DFT-PBEsol predicts that HgSSn [No. 156] has a volume of 24.7 Å³ per atom.
DFT (r2SCAN) gives CGaTaTi [No. 164] (under biaxial strain of +3% in the (0001) plane) (remark: without LO-TO splitting) a highest zone-center phonon of 644 cm⁻¹.
PET-OMat-S+D3(BJ) (machine-learned potential) predicts that Mg5Te6Zn [No. 157] has a transverse speed of sound in a polycrystal of 1.717 km/s and an elastic Debye temperature of 180.8 K.
MACE-MPA-0 (machine-learned potential) gives Al3RuSn2Zr3 [No. 189] an elastic constant C44 of 66.76 GPa, a Poisson's ratio (Hill average) of 0.323, a longitudinal speed of sound in a polycrystal of 4.784 km/s, a transverse speed of sound in a polycrystal of 2.449 km/s and an elastic Debye temperature of 302.8 K.
HISS predicts that HfLaMg6 [No. 123] has a density of states within about 0.2 eV of the Fermi level of 0.444 states/eV per atom.
rVV10 predicts that BrClN [No. 2] (under biaxial strain of +2.4% in the (100) plane) has a volume of 27.3 Å³ per atom.
DFT-PBEsol gives CuMoPt2 [No. 123] (remark: without LO-TO splitting) a highest zone-center phonon of 243 cm⁻¹.
HISS gives Br3InMg [No. 221] a calculated band gap of 4.36 eV.
DFT-PBEsol gives CoSiTi [No. 189] (remark: doubtful: the average over energy may be far from the value at the Fermi level itself, and can even change the other way) a density of states within about 0.2 eV of the Fermi level of 0.719 states/eV per atom.
MACE-MPA-0 (machine-learned potential) predicts that Cu2GeMgO4 [No. 82] has a volume of 12.3 Å³ per atom.
PET-OMat-S (machine-learned potential) gives CuMg5Y [No. 123] a lowest optical phonon at the zone centre (negative if imaginary) of 104.5 cm⁻¹.
DFT (r2SCAN) gives CuNiSb2 [No. 164] a formation energy of -0.13 eV per atom.
DFT (r2SCAN) predicts that PdS2Sn [No. 166] has a formation energy of -0.33 eV per atom.
DFT (r2SCAN) predicts that MoO4Ta [No. 113] has a formation energy of -2.47 eV per atom.
DFT-PBEsol predicts that I3PZn3 [No. 6] (-3.6% [100] uniaxial strain, lateral dimensions fixed) has a static dielectric constant of 9.3.
DFT (LDA) predicts that C3NNb4 [No. 65] has a formation energy of -0.85 eV per atom.
r2SCANh predicts that ordered Si0.5Ge0.5 [No. 69] (under biaxial strain of -1% in the (001) plane) has a calculated smallest direct gap of 0.788 eV.
DFT (r2SCAN) gives Ta2GaC [R-3m] a lattice constant a of 3.122 Å, a lattice constant c of 20.43 Å, a density of 12.82 g/cm³ and a mean distance to the nearest neighbour of 2.336 Å. Experiment gives Ta2GaC (P63/mmc) a density of 13.01 g/cm³ (X-ray diffraction).
rVV10 predicts that Sn2PtS3Se3 [Cm] has a volume of 23.7 Å³ per atom.
hybrid DFT (HSE06) gives Ru4GeSi [P4/mmm] a formation energy of 0.06 eV per atom.
PBEsol+D3(BJ) predicts that RbSnAs [R3m] has an electron effective mass of 0.08 electron masses.
DFT (r2SCAN) gives ScPtCuIn [F-43m] (on the lattice of ScPtPdIn) a density of states within about 0.2 eV of the Fermi level of 0.493 states/eV per atom, a mean Fermi velocity of 5.963 10⁵ m/s, a Drude plasma energy (mean over directions) of 5.267 eV and a resistivity times mean free path, ρλ (mean over directions) of 11.28 10⁻¹⁶ Ω m².
SOGGA11 gives NbPt2 [No. 71] (under biaxial strain of -1.6% in the (001) plane) (remark: without LO-TO splitting) a highest zone-center phonon of 197 cm⁻¹.
DFT (r2SCAN) predicts that NbTa2 [No. 129] has a volume of 18.0 Å³ per atom.